Simulation summary

Formula  Symmetry  Case  Functional  Result  experiment
Na3BiMg2O6  C2/m, no. 12  -  DD-r²SCANH with spin-orbit coupling  minimum direct energy gap less the fundamental gap with the dielectric-dependent hybrid DD-r²SCANH 0.16 eV  -
ScCrTcRu  F-43m, no. 216  treated as non-magnetic  DFT-r2SCAN  bulk modulus B 215 GPa  -
CsNiO2  Cmce  -  PBE+U  mass density 4.67 g/cm^3  -
AgIrO2  R-3m, no. 166  -  vdW-DF3-opt2  mean atomic volume 13.4 Å3/atom  -
Rb2PaWO6  I4/mmm, no. 139  -  r²SCAN+U  theoretical minimum direct band gap 1.51 eV  -
RbNa2Zn3As3  P4/nmm  -  DFT-r2SCAN  enthalpy of formation -0.53 eV atom⁻¹  -
CoSiSe  P21/c, no. 14  -  DFT-r2SCAN  enthalpy of formation -0.24 eV atom⁻¹  -
LaP3O9  C2221  -  r²SCAN0  net spin moment 0.00 μB/atom  -
MgSn2F6  P21/c, no. 14  -  DFT-r2SCAN  mass density 4.25 g/cm^3; energy of cohesion 4.35 eV atom⁻¹  -
silver indium telluride  Cmmm, no. 65  -  r²SCAN+rVV10  mass density 5.61 g/cm^3; decomposition energy (negative if stable) 60 meV atom⁻¹; energy of cohesion 2.97 eV atom⁻¹  AgInTe2 (I-42d): cohesive energy 2.68 eV per atom (heat of atomization); AgInTe2 (chalcopyrite, I-42d): density 6.12 g/cm³ (X-ray)
Mn2Pt3(CN)6  C2/m  -  DFT-r2SCAN  net spin moment 0.00 μB/atom  -
Co2Si-type dinickel germanide  -  -  DFT-r2SCAN  enthalpy of formation -0.26 eV atom⁻¹  formation enthalpy -110.1 kJ/mol